First-principles data

## *AlF3 → *AlF2 + *F over Mo(110)
rev-vdW-DF2 results
remark: this method missed its lab check
activation barrier from the adsorbed reactant: 0.51 eV
energy of the transition state relative to the gas-phase reactant: -1.42 eV

## *NH2NH → *NH2N + *H over Ru(0001)
rev-vdW-DF2 results
remark: this method missed its lab check
activation barrier from the adsorbed reactant: 1.28 eV